Computed values

IrRh$_3$Ca$_2$P$_4$ (P-4m2), Mössbauer signal from 193Ir nuclei by r²SCAN → quadrupole splitting (Ir) -0.71 mm/s, field gradient Vzz (Ir) -4.63 ×10²¹ V/m², field gradient's asymmetry (Ir) 0.00
Ta6VOs (I4/mmm) by r²SCAN → quadrupole coupling size (Os) 38.7 MHz, highest NQR line (Os) 19.3 MHz
GaAlSbAs (R3m), holes by HSE06+SOC → highest power factor over relaxation time (with a coefficient of at least 100 microvolt per K, 300 K) 2.6 ×10¹⁰ W/(m K² s), highest power factor over relaxation time (with a coefficient of at least 100 microvolt per K, 600 K) 12 ×10¹⁰ W/(m K² s), highest power factor over relaxation time (with a coefficient of at least 100 microvolt per K, 900 K) 26 ×10¹⁰ W/(m K² s)
MnBa$_2$P$_2$ (Ibam) by r2SCAN+SOC → orbital moments (spins along [1 −0.06 0], Mn) 0.005 μB, orbital moments (spins along [0.22 1 0], Mn) 0.004 μB
Ce2Sc2Si2O (I4/mmm) by r²SCAN → spin polarisation at Fermi level 60 %
TaPtMgO$_6$ (P4$_2$nm) by HSE06 → calculated band gap 0.2 eV
V2Pd9Pt (P4/mmm) by r2SCAN+SOC → magnetic anisotropy constant 0.29 MJ/m³, magnetic anisotropy energy 0.16 meV per magnetic atom
Cr$_2$MnTeO$_8$ (Cmmm) by r2SCAN+SOC → magnetic anisotropy constant 0.22 MJ/m³, magnetic anisotropy energy 0.056 meV per magnetic atom
Pt$_6$PdSr$_3$B$_2$ (R-3m) by r²SCAN → field gradient Vzz (Pt) -20.3 ×10²¹ V/m², field gradient's asymmetry (Pt) 0.61
bixbyite indium sesquioxide (Ia-3), indium-site tungsten (WIn), site 24d at 0.28 0 0.25 by r2SCAN with HSE06 band edges (remark: further charges may be stable; Its formation energy is below zero at every Fermi level, so either the crystal takes up this defect in bulk, or a competing phase that would limit it isn't listed) → transition level below conduction band (+3/+2) 0.45 eV
MgGeN2 (Cm), interstitial Ge, in equilibrium with the phases into which the crystal would decompose by r2SCAN with HSE06 band edges (remark: further charges may be stable) → formation energy with Fermi level in mid gap 5.81 eV
YNbPd2Sn2 (Pmn21), holes by r2SCAN+SOC (remark: The undoped crystal's own electrons and holes change the coefficient by 10 μV/K or more up to 10¹⁹ per cm³ at 600 K and up to 10²⁰ at 900 K, and the second set's often at heavier doping and lower temperature too. Those values, of which some even have their sign reversed, hang on the gap, and on giving electrons and holes the same relaxation time. HSE06 gives these bands a gap of 0.54 eV) → Seebeck coefficient at 600 K (doping 1e+18 per cm³) 17 μV/K
IrSb$_2$ (Pnnm), Mössbauer signal from 193Ir nuclei by r²SCAN → quadrupole splitting (Ir) 3.90 mm/s, field gradient Vzz (Ir) 24.9 ×10²¹ V/m², field gradient's asymmetry (Ir) 0.31
Y2Mn2Ni15 (R-3m) by r2SCAN+SOC → orbital moments (spins along c, Y) -0.007 μB, orbital moments (spins along c, Mn) 0.015 μB, orbital moments (spins along a, Y) -0.004 μB, orbital moments (spins along a, Mn) 0.015 μB
RuNiBaAs$_2$ (I-4m2) by r2SCAN+SOC → orbital moments (spins along c, Ni) 0.008 μB, orbital moments (spins along c, Ru) -0.019 μB
Co$_4$TiSc$_3$ (P4/mmm) by r2SCAN+SOC → orbital moments (spins along c, Ti) -0.015 μB, orbital moments (spins along a, Ti) -0.016 μB
NiLaBaSe$_3$ (Cmcm) by r²SCAN (remark: With all its spins parallel, the crystal lies 43 meV per spin above this order in r2SCAN+rVV10, which is far more than in the model. So its spins don't follow the model, and none of these values can be relied on) → Curie Weiss temperature -14 K
Pd$_8$Ni$_2$Mn (C2/m) by r2SCAN+SOC → magnetic anisotropy energy 0.074 meV per magnetic atom, magnetic anisotropy field 0.88 T
IrRh$_6$Fe (Fm-3m) by r2SCAN+SOC → orbital moments (spins along c, Fe) 0.058 μB, orbital moments (spins along c, Rh) 0.011 μB, orbital moments (spins along a, Fe) 0.060 μB, orbital moments (spins along a, Rh) 0.008 μB
kieserite-type MgSeO$_4$·H$_2$O, at 300 K by r²SCAN → frequency below which heat is carried (90%) 174 cm-1
niobium disilicide (11−21)–zinc(0001) interface by r2SCAN+rVV10 → work of adhesion (at most twice the metal's surface energy) 1.48 J/m²
CaFe3Si2O8(OH) (Pnma) by r2SCAN+U shifted to the HSE06 gap → direct absorption at 589 nm 18 per μm
AlIr$_2$TaLa (I-4m2) by r²SCAN → field gradient Vzz (Ir) -22.4 ×10²¹ V/m², field gradient's asymmetry (Ir) 0.98, quadrupole coupling size (Ir) 442 MHz, highest NQR line (Ir) 254 MHz
RuAu$_2$F$_8$ (P-1), Mössbauer signal from 197Au nuclei by r2SCAN+rVV10 → quadrupole splitting (Au) -1.16 mm/s, field gradient Vzz (Au) -10.4 ×10²¹ V/m², field gradient's asymmetry (Au) 0.54
PtMnCdO$_6$ (P-31c) by r²SCAN → Curie temperature 190 K, mean field temperature 209 K, Curie Weiss temperature 209 K, magnon bandwidth 49 meV
Li2MgHgF8 (Cmmm) by r2SCAN shifted to the HSE06 gap → direct absorption at 589 nm 30 per μm
delta-tungstic oxide, tungsten-site antimony (SbW), site 2i at 0.25 0.53 0.72, in the growth that favours it most by r2SCAN with HSE06 band edges → formation energy with Fermi level at valence band top (charge 0) 2.06 eV, formation energy with Fermi level at valence band top (charge -1) 2.98 eV
Al$_2$Pt$_2$CoMnTi$_2$ (P-4m2) by r²SCAN → field gradient Vzz (Mn) 0.79 ×10²¹ V/m²
In$_4$Ti$_2$Y (I4/mmm) by r²SCAN (remark: With all its spins parallel, the crystal lies 16 meV per spin above this order in r2SCAN, which is far more than in the model. So its spins don't follow the model, and none of these values can be relied on) → Neel temperature 150 K, mean field temperature 329 K, magnon bandwidth 264 meV, fastest magnon speed 17 km/s
Y$_4$Si$_2$O$_7$S$_3$ (I4$_1$/amd), conduction electrons by HSE06 → Seebeck coefficient at 300 K (doping 1e+21 per cm³) -16 μV/K
VRbP$_2$S$_7$ (C2) by r2SCAN+rVV10 → rms displacement at 298 K (P, a) 0.099 Å, rms displacement at 298 K (P, b) 0.106 Å, rms displacement at 298 K (P, c) 0.123 Å, rms displacement at 298 K (S, a) 0.132 Å, rms displacement at 298 K (S, b) 0.133 Å, rms displacement at 298 K (S, c) 0.140 Å
AuMgSc$_2$ (P4/mmm), Mössbauer signal from 197Au nuclei by r²SCAN → quadrupole splitting (Au) 2.16 mm/s, field gradient Vzz (Au) 20.3 ×10²¹ V/m², field gradient's asymmetry (Au) 0.00